Computed values

According to vdW-DF2, AgTeF6 (P-31c) has a density of states within about 0.4 eV of the Fermi level of 0.195 states/eV per atom.

At the HSE06 level, a neutral Pt monovacancy (VPt) (site 3 of 4) in Sn2Pt9Hf (P4/mmm) (24-site supercell) (remark: doubtful: the average over energy may be far from the value at the Fermi level itself, and can even change the other way) shows a density of states within about 0.4 eV of the Fermi level of 0.229 states/eV per atom.